compound; system; method; remark; energy of the adsorbed products relative to the separated reactants [eV]; E(separated products) − E(separated reactants) [eV]
SiOCH, modeled as methylated amorphous SiO₂ with 2.8 Si-CH₃ and 1.4 OH per nm²; "reaction O-H* + MoCl5 → O-MoCl4* + HCl at a full inhibitor layer of bis(dimethylamino)dimethylsilane (bound by SiMe2(NMe2)2 + H* → SiC4H12N* + C2H7N; 0.7 per nm²), simulation cell cross-section 1.45 nm²"; r²SCAN+rVV10; "not checked against measurements; one patch of a glass that a learned potential made; the slab may have a lower form"; 0.63; 0.90